Calculated properties

The band of the skeletal bend at CH bonded to two C and Ru (mixed with the skeletal bend at Ru bonded to five C and three Rh; bend of CH bonded to two C and Ru; the higher in wavenumber of 2 such; 2 modes per cell) at the reacting site after the step RuCp2 → Ru(C5H5)* + C5H5* on clean Rh(111) (cell area 1.0 nm²) was studied in PBEsol (remark: not checked against measurements; the product may have lower forms), where its per-cell infrared absorption intensity for light polarized normal to the surface equals 0.5 km/mol. Within rev-vdW-DF2, the band of the S-H stretch of weakly hydrogen-bonded SH bonded to Ge (the lower in wavenumber of 2 such; one mode per cell) at the reacting site after the step S-H* + Hf(NMe2)4 → S-Hf(NMe2)3* + HNMe2 on 2×1-reconstructed (100) face of germanium with each row consisting of identically oriented SH–Ge–Ge–H dimers (cell area 1.3 nm²) (remark: the product may have lower forms) is found to have a harmonic vibrational frequency of 2380 cm⁻¹. Within r²SCAN-D4//ωB97X-D3(BJ), the gas-phase reaction WO(NH$_{2}$)$_{2}$F$_{2}$ + NH$_{3}$ → WO(NH$_{2}$)$_{3}$F + HF (remark: the same calculation in ωB97M-V missed its lab check on transition metals' reaction enthalpies) is found to have a molar reaction enthalpy Δ$_{r}$H at T = 298 K of 53.3 kJ/mol. [Ru(H$_{2}$PO$_{4}$)$_{2}$(OH)(H$_{2}$O)$_{3}$] (solvent: water) (octahedral, doublet, ligand bound by 2 phosphoryl O, protonated at phosphoryl O ×4; ligand, in any protonation state: phosphate) was studied in B3LYP-D4/C-PCM with no outer waters, where its length of the O–H bond to the most positive H atom equals 0.974 Å, its zero-point energy (ZPE) equals 446.8 kJ/mol and its CN of Ru equals 6. Within r²SCAN+rVV10, the reaction Si-CH3 + CH3OH → Si-OCH3 + CH4 of one molecule with one Si-CH3 bond in hydrogenated amorphous silicon carbide (a-SiC:H, 42 at.% H, Si$_{40}$C$_{44}$H$_{60}$ cell) (site-averaged over 3 representative bonds) (remark: this method missed its lab check on reaction energies; the glass is a bond-switching model) is found to have an E$_{products}$ − E$_{reactants}$ (free molecule and empty glass as reactants, byproduct removed to the gas phase) of -1.27 eV. Within ωB97X-D3(BJ), the gas-phase oxidative addition NbHCp2 + N2H4 → NbH(NH2)2Cp2 is found to have a Δ$_{r}$S(298 K, 1 bar) of -184.2 J/(mol K) and a ΔZPE of reaction of 7.0 kJ/mol. Within PBEsol ΔSCF on r²SCAN+rVV10 geometries, a C atom (in a molecule with no bond to the surface; bonded to 2 H, C and Si) of intact adsorbed (3-aminopropyl)triethoxysilane on hydroxylated alpha-phase Al$_{2}$O$_{3}$ (0001) with 15.3 × 10¹⁴ bridging OH groups per cm² (at a coverage of 0.73/nm²) (remark: not checked against measurements) is found to have a core-level C 1s binding-energy shift (relative to C bonded to 2 H, C and Si in gaseous APTES) of -0.51 eV. Within G0W0@ωB97X-D3(BJ)//ωB97X-D3(BJ), gaseous BF3(thf) (name: trifluoro(tetrahydrofuran)boron) is found to have a binding energy of occupied level 13, counted from the highest, with levels of like energy grouped of 18.5 eV, a binding energy of occupied level 14, counted from the highest, with levels of like energy grouped of 18.6 eV and a binding energy of occupied level 15, counted from the highest, with levels of like energy grouped of 19.7 eV. Within r2SCAN, an O atom (bonded to 2 Ga and 1 Zn; 3.19 Å from the defect) at an O vacancy (charge +2; the missing O was bonded to 2 Ga and 1 Zn; nearest metals Ga at 2.1 Å, Zn at 2.6 Å, Zn at 3.0 Å, Ga at 3.3 Å and Zn at 3.4 Å) in non-crystalline Ga-Zn oxide of metal composition Ga:Zn = 1:5 (remark: not checked against measurements; a learned potential made the glass; without the cell's charged background, about 0.2 eV higher per unit of positive charge; with the core hole its sign may differ) is found to have an O 1s binding energy shift in the initial-state approximation, relative to the O mean in the pristine film of 0.26 eV and an initial-state O 1s core-level shift (CLS) from the same atom's binding energy in the pristine structure of 0.13 eV. The band of the rock of CH3 bonded to C (mixed with the twist of CH2 bonded to C and Mo; the higher in wavenumber of 2 such; one mode per cell) at the reacting site after the step O-MoCl4* + AlEt3 → O-MoEtCl3* + AlEt2Cl (earlier: MoCl5 binds at O-H and loses Cl as HCl) on SiO$_{2}$(101) (α-cristobalite, 4.9 single silanols/nm²) (cell area 1.6 nm²) was studied in rev-vdW-DF2 (remark: such values missed their lab check in r2SCAN+rVV10; the product may have lower forms), where its harmonic vibrational frequency equals 1187 cm⁻¹. the aqueous cleavage of the Ge-Ge bond of Ge(OGeH3)2(GeH3)-GeH3 (a cluster model of germanium under its native oxide) by water (in neat water with 3 additional explicit waters, associative route) was studied in ωB97M-V/SMD//B3LYP-D4 (remark: this method missed its lab check; ωB97M-V's barriers for Ge and SiGe are far above those from measured etch rates), where its gas-phase electronic term ΔE‡_gas of the Gibbs energy of activation at 25 °C equals 102.8 kJ/mol, its continuum solvation contribution to the Gibbs energy of activation at 25 °C equals -21.0 kJ/mol, its zero-point vibrational energy (ZPVE) contribution to the Gibbs energy of activation at 25 °C equals 3.8 kJ/mol, its finite-temperature enthalpy correction to the Gibbs free energy barrier (without ZPVE) at 25 °C equals -4.4 kJ/mol and its entropy term (-TΔS) of the free energy barrier at 25 °C equals 57.2 kJ/mol. Be-doped SiGe (F-43m, 6.25% of Si sites substituted, 1.5×10²¹ cm⁻³) (long-range-ordered alloy, regularly spaced neutral dopants, constrained to the pristine r2SCAN cell, no SO coupling) was studied in r2SCAN (remark: not checked against measurements; the Fermi level is uncertain), where its penetration of the Fermi level into the valence band equals 0.705 eV and its E$_{C}$ − E$_{F}$ equals 1.366 eV. Within r2SCAN, an O atom (bonded to 2 Ga and 1 Zn; 3.28 Å from the defect) at an O vacancy holding one H (charge -1; as H on metal; the missing O was bonded to 3 Ga; nearest metals Ga at 1.8 Å, Ga at 1.8 Å, Ga at 1.9 Å, Zn at 3.6 Å and Ga at 3.6 Å) in non-crystalline Ga-Zn oxide of metal composition Ga:Zn = 5:1 (remark: not checked against measurements; a learned potential made the glass; metals trap two of the electrons; without the cell's charged background, about 0.2 eV higher per unit of positive charge; with the core hole its sign may differ) is found to have an O 1s binding energy shift in the initial-state approximation, relative to the O mean in the pristine film of -0.49 eV and an initial-state O 1s core-level shift (CLS) from the same atom's binding energy in the pristine structure of -0.11 eV. Within r²SCAN+rVV10, the band of the W-O stretch of O bonded to Ga and W (mixed with the Ga-O stretch of O bonded to Ga and W; one mode per cell) at the reacting site before the step O-WF5* + H2O → O-WF4(OH)* + HF (earlier: WF6 binds at O-H and loses F as HF) on amorphous InGaZnO$_{4}$ slab bearing 6.9 OH per square nanometer of surface (cell area 1.2 nm²) (remark: such values missed their lab check in r2SCAN+rVV10; one small patch, and a learned potential made the glass) is found to have a harmonic vibrational frequency of 871 cm⁻¹ and a harmonic freq. (deuterated, H → D) of 874 cm⁻¹. lithium- and zirconium-codoped wurtzite GaN, with 8.33% and 16.7% of cation sites occupied, respectively (zero external stress, random alloy modelled by one Ga$_{36}$Zr$_{8}$Li$_{4}$N$_{48}$ SQS) was studied in LDA (remark: not checked against measurements), where its kt2 (electromechanical coupling) equals 11.1 %. Within r2SCAN, H_i near HfO$_{2}$/In-terminated InP(001) (4.3 Å into the amorphous HfO2 from interface 1, the upper cation-terminated (001) face of InP against HfO2, bonded to 1 O at charge +1, bonded to 3 Hf at charge -1, Fermi level at the VBM of InP, against H2 molecules) (remark: one site in one model; includes a wider rearrangement of the stack; not checked against measurements) is found to have a defect formation energy in charge state +1 of -1.31 eV. Within harmonic transition-state theory on RPBE//rev-vdW-DF2, the reaction CH3* → CH2* + H* on Al-terminated Ni2Al3(10-11) is found to have a log10 of the forward rate coefficient in s⁻¹ at 200 °C of -2.4, a log10 of the forward rate coefficient in s⁻¹ at 300 °C of 0.2, a log10 of the forward rate coefficient in s⁻¹ at 400 °C of 1.9 and a log10 k$_{b}$ (s⁻¹ per site, unit coverages) at 300 °C of 0.3. Within ωB97M-V/SMD//B3LYP-D4 with 12 explicit outer waters plus a DLPNO-CCSD(T) correction found without them, the ligand substitution reaction [Rh(NH$_{3}$)$_{4}$(H$_{2}$O)$_{2}$]³⁺ + NH$_{3}$ → [Rh(NH$_{3}$)$_{5}$(H$_{2}$O)]³⁺ + H$_{2}$O in water (remark: the same calculation in ωB97M-V/SMD missed its lab check; the method's mean absolute error on like measurements is 2.3 log units) is found to have a common logarithm of the equilibrium binding constant at 25 °C of 9.5. The ligand transfer F* + Al(NMe2)3 → NMe2* + AlF(NMe2)2, which hands NMe2 to a top Li atom (originally bonded to 5 F) on LiF(100) (1.18 nm² cell) was studied in rev-vdW-DF2//r²SCAN+rVV10 (remark: r2SCAN+rVV10 missed its lab check on barriers; a higher saddle may lie on the way; a lower path may exist; a surface atom is also pulled from its site; the saddle may be that of another motion), where its E$_{a}$ from the adsorbed state equals 2.40 eV, its energy of the transition state relative to the isolated reactants equals 1.26 eV and its energy barrier of the back reaction from the adsorbed products equals 0.41 eV. Within HISS, near-interface Zn_Si in an a-SiO$_{2}$/a-InGaZnO$_{4}$ stack (4-coordinated site (all O) in amorphous SiO$_{2}$, 5.3 Å away from interface 1) (remark: one site in one model; shallow levels aren't counted) is found to have a most stable defect charge state with the Fermi energy at the amorphous InGaZnO$_{4}$ valence-band edge of 0.00 e and a stable charge state at the CBM of amorphous InGaZnO$_{4}$ of -2 e. Within binary-encounter-Bethe (BEB) theory on Hartree-Fock orbitals with an ωB97M-V threshold, gaseous ClO2 (name: chlorine dioxide) (remark: this method missed its lab check; its ionization threshold is unsure) is found to have a σ$_{max}$ (total electron-impact ionization) of 5.11 Å². An ordered monolayer of the phosphonic acid C11H26NO3P (R-PO(OH)2 → RPO3H* + H*, R = 11-aminoundecyl, H* on a surface anion) on bare (001)-oriented monoclinic HfO$_{2}$ surface was studied in BEEF-vdW on rev-vdW-DF2 geometries (remark: not checked against measurements; the surface may rebuild to a lower form; a small difference, which magnifies errors; at one density or more, protons moved, so the layer isn't quite the equation's product; at one density or more, includes a rearrangement of the surface), where its reaction energy per additional molecule as coverage goes from 2.53 to 3.79 nm⁻² (negative if favourable) equals -2.9 eV. Ge on Al's site next to Zn on Al's site in wurtzite AlN in P63mc (charge +1, spin 1/2, about C1 symmetry, nucleus: Al with 4 N at 1.87 to 1.90 Å, 1.9 Å from the atom with the most spin, the higher in isotropic coupling's size of 2 such) was studied in r²SCAN on HSE06 geometries, where its quadrupole coupling constant C$_{Q}$(²⁷Al) equals 4.35 MHz and its integrated spin magnetization in the atom's Voronoi volume equals -0.003 electrons. O$_{2}$ adsorbed on bare 4H-SiC(11-20) (molecular adsorbate, areal density 0.93 nm⁻²) was studied in HSE06-D3//r²SCAN+rVV10 (remark: the same calculation in r2SCAN+rVV10 missed its lab check), where its E$_{slab}$+ads − E$_{slab}$ − E$_{ads}$,free equals -2.45 eV. one Cs atom on free-standing monolayer 1H-WSe2 with a vacancy of one W and all its six Se neighbours (where it lands) was studied in r²SCAN+rVV10, where its Q$_{B}$(Cs) equals 0.84 e, its Hirshfeld atomic spin moment, Cs equals 0.00 μ_B, its net spin magnetization equals 1 μ_B and its distance of closest approach between Cs and Se atoms equals 3.57 Å. Within RPBE//rev-vdW-DF2, AlH(CH$_{3}$)$_{2}$* → Al(CH$_{3}$)$_{2}$* + H* on Cl-precovered Al/Rh-terminated RhAl(110) (5.9 Cl/nm²) (surface cell area 1.01 nm²) (remark: a bond is so stretched that an adsorbate may be little more than its pieces; the layer rearranges into a higher form than its reference, and a lower one may exist; it may split as it lands) is found to have an E$_{a}$ from the adsorbed reactant of 0.06 eV. Within PBEsol ΔSCF on r²SCAN geometries, Ge on Y's site next to a vacancy of O in cubic Y2O3 in Ia-3 (charge -3, on the Y site with 6 O at 2.25 to 2.33 Å, atom: Y with 5 O at 2.26 to 2.33 Å and 1 Ge at 2.81 Å, 2.4 Å from the defect) (remark: such values missed their lab check, which had only other elements) is found to have an Y 3d binding energy shift with respect to the corresponding site in the pristine bulk of -1.41 eV and an Y 3d core-level shift with respect to the site-averaged pristine bulk value of -1.34 eV. Within r2SCAN, N-on-O substitution close to the Al$_{2}$O$_{3}$/GaN(0001) heterointerface (Ga-face (0001) GaN/amorphous Al$_{2}$O$_{3}$ interface 1, 1.1 Å on the a-Al$_{2}$O$_{3}$ side, bonded to 2 Al + 1 Ga) (remark: one site in one model; shallow levels aren't counted) is found to have a thermodynamically stable charge state for E$_{F}$ at the GaN valence band maximum of 0.00 e and a q(E$_{F}$ = E$_{CBM}$), GaN of -1 e. gaseous FeCp2 was studied in PBE0-D3(BJ), where its harmonic vibrational frequency of the most intense IR band equals 842 cm⁻¹. Within RPBE//r²SCAN+rVV10, GaN(10-10), with one F on each top Ga and one H on each top N, after replacing 1.0 N per nm² by 3 F each (0.99 nm² cell) (remark: a rebuilt layer, which a real surface needn't reach) is found to have a ΔE$_{vac}$ vs. the unmodified surface (referenced to the potential deep in the slab) of 0.33 eV. Within PBEsol on rescaled r²SCAN geometries, a free-standing 0.59 nm diameter [001] nanowire of orthorhombic zirconium silicide ZrSi$_{2}$ in Cmcm, No. 63 (wire stoichiometry Zr$_{2}$Si$_{4}$, 6 atoms in the 1D unit cell) (remark: this method missed its lab check on elements' work functions) is found to have a WF of 4.12 eV. Cleavage on the (111) plane of cubic magnesium oxide MgO in Fm-3m, No. 225 (cleaved between atomic layers 1.21 Å apart, one surface O-terminated and the other Mg-terminated) was studied in PBEsol on rescaled r²SCAN geometries (remark: not checked against measurements), where its σ$_{max}$ of the rigid traction–separation curve (estimated at the r²SCAN peak position) equals 80.0 GPa.